Simulation summary

Cu(100) at a terrace loading of 1.0 Br/nm², etch step *CuBr + *Br → CuBr2(g) (the Cu is an adatom, and takes Br from the terrace), 1.01 nm² surface cell; r²SCAN+rVV10; Bader atomic charge of the reacting bromine atom in the transition-state structure: -0.49 e